Computed values

methylated a-SiO2 slab modeling SiOCH, bearing 2.8 Si-CH3 groups and 1.4 OH groups per nm², reaction O-[C3H9Si]* + Si(NCO)4 → O-Si(NCO)3* + [C3H9Si]NCO at a full inhibitor layer of (dimethylamino)trimethylsilane (bound by SiMe3(NMe2) + H* → SiC3H9* + C2H7N; 0.7 per nm²), 1.45 nm² supercell, gas pressure 10 Pa by transition-state theory on HSE06-D3(BJ)//r2SCAN+rVV10 (remark: not checked against measurements; one patch of a glass that a learned potential made; the slab may have a lower form; with estimated vibrations) => log10[k(250 °C)/s⁻¹] for the adsorbed precursor state reacting -12.8